DFT results

## clean C54-TiSi2(001), surface Si atom (bonded to 4 Ti and 3 Si, and to Ge of the adsorbate; 0.1 Å below the adsorbate-free surface's top heavy atom; one of 2 alike) beside intact adsorbed GeH4, at a coverage of 0.64/nm²
r²SCAN ΔSCF on r²SCAN+rVV10 geometries results
remark: its lab check passed, but had no case like this; the thin slab distorts; the surface is metastable, as it has a lower form; partly dissociated, with a bond stretched by over 18%; at best metastable, as a reacted form is lower
BE(Si 2p3/2) relative to the Fermi edge with single-line experimental calibration: 99.09 eV
Si 2p3/2 binding energy shift relative to the substrate peak: 0.11 eV
initial-state part of BE(Si 2p3/2) − BE(substrate Si 2p3/2): 0.33 eV
Si 2p3/2 XPS shift due to final-state effects, measured from the substrate's own peak: -0.22 eV

## cleavage of the Si–N bond of the silicon nitride cluster model Si(NH2)3-N(SiH3)2 by H3PO4 in aqueous solution, extra explicit waters: 3, etchant: 1 M, mechanism: associative
ωB97M-V/C-PCM//B3LYP-D4 results
remark: this method missed its lab check
Int3 adduct free energy vs. free reactants (25 °C): 0.1 kJ/mol
Gibbs energy of the fourth transition state relative to the separated reactants (Si-O forms and H transfer, 25 °C): 20.2 kJ/mol
Gibbs free energy of the fourth intermediate (adduct) relative to the separated reactants at 25 °C: -90.1 kJ/mol
free energy ΔG of the fifth activated complex (2 hydrogen transfers) relative to the separate reactants at 25 °C: -12.8 kJ/mol
free energy of intermediate 5 (adduct) at 25 °C with respect to the separated reactants: -19.8 kJ/mol
Gibbs free energy of TS6 (Si-N bond cleavage) relative to the separated reactants at 25 °C: -12.9 kJ/mol